Simulation summary

monoclinic AgAlGeS4 (#5) by DFT (r2SCAN) => enthalpy of formation -0.65 eV atom⁻¹
monoclinic W2MoCo2Ni7 (#12), -3% (010) biaxial strain by HSE12s => mean density of states in a window of roughly ±0.4 eV centred on EF 0.580 states/eV per atom
trigonal B2PSb (#156) by hybrid DFT (HSE06) => theoretical band gap 0.69 eV
monoclinic PtPd2Zn6 (#12), -1.5% (001) biaxial strain by BEEF-vdW => mean density of states in a window of roughly ±0.2 eV centred on EF 0.261 states/eV per atom
monoclinic Mo2NiAs (#11) by optB86b-vdW => theoretical band gap 0.00 eV
trigonal Nb6C5N (#162), -0.5% (0001) biaxial strain by PET-OMAD-S (machine-learned potential) => strain energy 1.022 meV atom⁻¹, average of the two in-plane principal stresses (tension taken as positive) -3.046 GPa
Ba4Pd4Li3AuZn4 (R3m) by DFT-PBEsol (remark: without LO-TO splitting) => highest Γ-point phonon frequency 357 cm⁻¹
trigonal InGa5P2As4 (#156) by hybrid DFT (HSE06) (remark: doubtful: it includes the strain energy of another functional's geometry) => enthalpy of formation -0.42 eV atom⁻¹
monoclinic Hg2MgZn3S6 (#6) by PET-OMat-S (machine-learned potential) => Hill shear modulus 22.92 GPa, Young's modulus (Voigt–Reuss–Hill average) 60.82 GPa, Poisson's ratio (Voigt–Reuss–Hill average) 0.327, polycrystalline P-wave velocity 4.248 km/s, transverse wave speed cT in a polycrystalline solid 2.156 km/s, Debye temperature ΘD from the average sound velocity 253.6 K
In4Al2Sb3As3 (P-4m2) by GAM (remark: without LO-TO splitting) => highest Γ-point phonon frequency 307 cm⁻¹
tetragonal FeGe2 (#136) by hybrid DFT (HSE06) (remark: doubtful: it includes the strain energy of another functional's geometry) => enthalpy of formation 0.34 eV atom⁻¹
BaSiO3 (R-3m), +1.5% biaxial strain in the (0001) plane, other dimensions held by CHGNet 0.3.0 (machine-learned potential) => strain energy 4.961 meV atom⁻¹, average of the two in-plane principal stresses (tension taken as positive) 4.343 GPa
tetragonal Ca7Sb3O2 (#139) by HISS => theoretical band gap 0.00 eV
orthorhombic Tl2AgSb (#38) by DFT-PBEsol => enthalpy of formation 0.10 eV atom⁻¹
Mo4AgGeC2 (P-6m2) by hybrid DFT (HSE06) => lowest ω_opt(Γ) (< 0 if imaginary) 66.81 cm⁻¹
orthorhombic TiSi (#65) by DFT (LDA) => enthalpy of formation -0.63 eV atom⁻¹; vs lab value: TiSi (Pnma): formation enthalpy = -39.2 kcal/mol (298 K)
trigonal HgZn7S6Se2 (#156) by Stillinger-Weber (force field) => elastic tensor component C44 26.60 GPa, Poisson's ratio (Voigt–Reuss–Hill average) 0.343, polycrystalline P-wave velocity 4.949 km/s, transverse wave speed cT in a polycrystalline solid 2.419 km/s, Debye temperature ΘD from the average sound velocity 292.1 K
cubic Sr3MnO (#221) by hybrid DFT (HSE06) => total magnetic moment per atom 1.19 μB per atom
NiCdF6 (R-3), +2% uniaxial strain along [0001] by PET-OMat-S (machine-learned potential) => V/N 13.2 Å³/atom
Cd3HgTe4 (Amm2) by hybrid DFT (HSE06) => theoretical lowest direct band-gap energy E_dir 0.982 eV; vs lab value: Cd0.75Hg0.25Te (alloy, F-43m): optical gap = 1.15 eV (film, electrodeposited as x = 0.72, annealed at 300 C with Hg loss, optical absorption)
tetragonal TiNb2Si2 (#127), -0.75% (001) biaxial strain by DFT (r2SCAN) => cell length a 6.616 angstrom, c-axis lattice parameter 3.510 angstrom, D_calc 6.265 g/cm3, average nearest-neighbor distance 2.501 angstrom, minimum first-shell coordination distance d_min of Nb 2.568 angstrom, longest Nb–neighbour distance in the first coordination sphere 2.665 angstrom
hexagonal SrPdAs (#187) by SOGGA => enthalpy of formation -0.92 eV atom⁻¹
monoclinic Sb2Ga2SSe5 (#8) by rev-vdW-DF2 => V/N 24.6 Å³/atom
IrSn2 (Fm-3m), -0.75% biaxial strain in the (110) plane by DFT (r2SCAN) => D_calc 11.08 g/cm3, average nearest-neighbor distance 2.747 angstrom, minimum first-shell coordination distance d_min of Ir 2.747 angstrom, longest Ir–neighbour distance in the first coordination sphere 2.763 angstrom, strain component in the direction normal to (110) 0.963 %
VMnGa (I4mm) by MACE-MPA-0 (machine-learned potential) (remark: without LO-TO splitting) => highest Γ-point phonon frequency 273 cm⁻¹
hexagonal MnFe6Ge (#187), +3.6% uniaxial deformation along [11-20], cell otherwise fixed by DFT (r2SCAN) => spin polarization around the Fermi energy -38.05 %, largest single-site spin moment (m_max) 3.618 Bohr magnetons, strain energy -30.51 meV atom⁻¹, uniaxial normal stress (compression negative) 4.571 GPa
tetragonal SrMoS4 (#141) by DFT (r2SCAN) => direction-averaged hole mass mh (harmonic mean) 2.088 mₑ
orthorhombic Nb5Cr (#65) by DFT (r2SCAN) => V/N 16.9 Å³/atom
tetragonal LaAu2Cd2 (#139), lattice fixed to that of LaAu2Zn2 by AM05 => theoretical band gap 0.00 eV
tetragonal AgNi (#123) by EAM (force field) => lowest ω_opt(Γ) (< 0 if imaginary) 148.1 cm⁻¹
triclinic C7H9NO2S (#1), under 2 GPa by DFT (LDA) (remark: doubtful) => direction-averaged hole mass mh (harmonic mean) 2.702 mₑ
TaCoSi (F-43m) by DFT (r2SCAN) => B0 220 GPa